Computed values

| Crystal | Symmetry | Case | Theory | Remark | Result |
|---|---|---|---|---|---|
| ScIn3S6 | R3 | As substituting for S (site 2 of 2), 1 in 18 | GGA-PBEsol | doubtful | net spin moment of the cell 0.111 μB; largest spin moment on one atom 0.046 μB |
| ordered InP₀.₅Sb₀.₅ | P-3m1 | neutral indium antisite on the phosphorus site (site 2 of 2), 36 atoms per supercell | r²SCAN | - | density of states within about 0.4 eV of the Fermi level 0.420 states/eV per atom |
| Cs2Te3 | Cmc21 | (110) surface, 6.9 Å film | PET-OMat-S (machine-learned potential) | - | surface energy 0.1 J/m² |
| SrAg3Ga2 | C2/m | - | GGA-PBEsol | - | bulk modulus 64 GPa |
| NaAg3S2 | Fd-3m | neutral S vacancy, 24-atom cell, from the pure elements | rev-vdW-DF2 | doubtful: it includes the strain energy of another functional's geometry | formation energy 1.9 eV |
| RhAu₇ | Fm-3m | - | HSEsol | - | density of states within about 0.4 eV of the Fermi level 0.402 states/eV per atom |
| Nb₂MoSe₆ | P-1 | neutral niobium antisite on the molybdenum site, 36-atom host supercell, chemical potentials taken from the elemental phases | r²SCAN+D3(BJ) | - | formation energy -1.0 eV |
| tetragonal SrTiO3 | I4/mcm | Bi substituting for Ti, 1 in 8 | rev-vdW-DF2 | doubtful | net spin moment of the cell 0.112 μB; largest spin moment on one atom 0.022 μB |
| SrPtCuAl₅ | Imm2 | - | SevenNet-0 (machine-learned potential) | without LO-TO splitting | highest zone-center phonon 405 cm⁻¹ |
| In₄Al₃AsSb₆ | P1 | neutral antimony vacancy (site 2 of 6), 28-atom host supercell, chemical potentials taken from the elemental phases | HSE06 | doubtful: it includes the strain energy of another functional's geometry | formation energy 3.2 eV |
| La₂BiTe | I4₁/amd | - | r²SCAN+SOC | - | theoretical band gap 0.0 eV |
| BaCu2Al | Pmmn | (010) surface, 13.9 Å film | vdW-DF2 | - | surface energy 0.8 J/m² |
| LaZrSbO₆ | P312 | (11-20) surface plane, thickness t = 8.1 Å | r²SCAN+D3(BJ)-ATM | - | electron affinity 3.7 eV |
| CaV2O6 | C2/c | - | HSE12 | - | electron effective mass 2.33 electron masses |
| Zr₃Ta₂AlC₂ | P3m1 | neutral zirconium vacancy (site 2 of 3), 32 atoms per supercell | HSE06 | - | density of states within about 0.4 eV of the Fermi level 0.553 states/eV per atom |
| MgB₄ | Pnma | substitutional chromium on the magnesium site, 1 in every 8 substituted | PBEsol+DMFT | - | largest lasting moment of a d shell in the paramagnet 4.130 μB; largest instantaneous moment of a d shell 4.246 μB |
| ordered Fe₃Ga₀.₅Al₀.₅ | P4/mmm | - | GGA-PBEsol | - | bulk modulus 184 GPa |
| La2NiGa10 | I4/mmm | (101) surface, 8.5 Å film | r²SCAN | - | surface energy 1.0 J/m² |
| Ba₂Sr₃Al₅Sn | P-6m2 | substitutional cadmium on the aluminum site (3-fold site), 1 in every 20 substituted | r²SCAN+SOC | doubtful | density of states within about 0.4 eV of the Fermi level 0.345 states/eV per atom |
| MgIrP | Pnma | neutral phosphorus vacancy, 24 atoms per supercell | GGA-PBEsol | - | density of states within about 0.4 eV of the Fermi level 0.273 states/eV per atom |
| Y₃Ag₃Al₈ | C2/m | - | r²SCAN | - | lattice constant a 13.45 Å; lattice constant b 9.722 Å; lattice constant c 4.379 Å |
| La5Sb3Br | P63/mcm | neutral H interstitial, 36-atom cell, from the pure elements | SevenNet-0 (machine-learned potential) | - | formation energy -0.6 eV |
| RbCuO | I4/mmm | substitutional zinc on the copper site, 1 in every 12 substituted | r²SCAN+D3(BJ)-ATM | - | substitution energy 0.8 eV |
| SnSi4 | I-4m2 | - | HSE06 | - | theoretical widest gap near the Fermi level 0.571 eV; theoretical gap between filled and empty levels 0.571 eV |